B2GP-PLYP-D3(BJ)//ωB97X-D3(BJ) predicts that the gas-phase dissociative ionization e⁻ + WCl5(OEt) → WCl4(OEt) + Cl⁺ + 2 e⁻ (remark: not checked against measurements) has a thermochemical threshold energy at 0 K of 15.40 eV. ωB97X-D3(BJ) gives gaseous IrHCl3 (name: trichlorohydridoiridium) a zero-point energy of 0.321 eV, a lowest harmonic wavenumber of 49 cm-1 and a highest harmonic wavenumber of 2537 cm-1. r2SCAN on r2SCAN+rVV10 geometries gives substitutional Al_Hf defect at the (100) 180° domain wall of Pca2_1 Hf0.5Zr0.5O2 (with the tetragonal pattern kept and the polar layers in register, cations ordered in planes that alternate along c, charge -1, defect at (0, 0, 0) of the non-polar parent's cell, one defect per 51 Å² of wall, wall moving with oxygen staying in its cation tetrahedron) (remark: not checked against measurements; depends on the cell's width) a barrier for the same area of wall without the defect of 0.292 eV. LAK on r2SCAN geometries predicts that an In atom (bonded to 5 O at 2.01 to 2.28 Å) in InGaZnO4 (amorphous) (defect-free, quenched sample 2) (remark: such values missed their lab check, which had only other elements; a learned potential made the glass; the sign means little, as η is near 1) has a quadrupole coupling C_Q of ¹¹⁵In of -205 MHz.